DFT results

With r²SCAN+rVV10, we obtain for SnBi (Fm-3m) a calculated band gap of 0.00 eV.
With an optimally tuned hybrid with spin-orbit coupling, we obtain for PbIn2Se4 (Cccm) a calculated band gap of 2.33 eV.
With HSE, we obtain for Li$_5$NBr$_2$ (Immm, No. 71) a calculated band gap of 3.38 eV.
Calculations on CaSn$_2$Br$_6$ (P$\bar{3}$1m, No. 162) with DD-r²SCANH with spin-orbit coupling yield a calculated band gap of 3.87 eV.
With r²SCAN, we obtain for NaYO$_2$ (R$\bar{3}$m, No. 166) a calculated band gap of 5.16 eV.
With r²SCAN, we obtain for EuBN (Cmcm, No. 63) a calculated band gap of 0.00 eV.
With HSE, we obtain for LaAgSeCl$_2$ (Cmcm, No. 63) a calculated band gap of 3.41 eV.
With HSE, we obtain for Ca$_3$PbO$_4$ (Pm$\bar{3}$m, No. 221) a calculated band gap of 1.59 eV.
Calculations on SrPtH4 (P4/mmm) with HSE yield a calculated band gap of 0.73 eV.
Calculations on scheelite ThGeO$_4$ with DD-r²SCANH with spin-orbit coupling yield a calculated band gap of 7.19 eV.
With r²SCANh, we obtain for Cs2K2Nb4S11 (C2) a calculated band gap of 1.94 eV.
With HSE, we obtain for YbAc$_2$S$_4$ (I$\bar{4}$2d, No. 122) a calculated band gap of 2.04 eV.
Calculations on CdGeN$_2$ (Pna2$_1$, No. 33) with DD-r²SCANH with spin-orbit coupling yield a calculated band gap of 2.56 eV.
With r²SCAN, we obtain for MoMnPt$_2$ (P4/mmm, No. 123) a calculated band gap of 0.00 eV.
Calculations on ordered GeTe$_{0.5}$Se$_{0.5}$ (R3m, No. 160) with HSE yield a calculated band gap of 0.85 eV.
Calculations on rhombohedral BaTiO$_3$ (R3m, No. 160) with DD-RSH-CAM with spin-orbit coupling yield a calculated band gap of 4.94 eV. Experiment gives BaTiO3 (P4mm) a band gap of 3.2 eV (undoped).